Simulation summary

Crystal & System & Functional & Mean bond length from La to ammonia [Å] & Mean bond length from La to water [Å] & Number of hydrogen bonds donated to the outer waters & Number of hydrogen bonds accepted from the outer waters \\
\hline
[La(NH$_3$)(H$_2$O)$_7$]3+ in water & geometry: square antiprism, spin state: singlet & B3LYP-D4/C-PCM with 12 explicit outer waters & 2.703 & 2.638 & 15 & 4 \\